DFT results

1. trigonal BaInSiH (#156): SCAN volume 23.4 Å³ per atom
2. cubic YAlF$_6$ (#225), +3% biaxial strain in the (001) plane: BLYP volume 17.3 Å³ per atom
3. Ga4P3Sb (I-42m): r2SCAN volume 22.1 Å³ per atom
4. monoclinic TiRhAu (#15): SG4 volume 15.2 Å³ per atom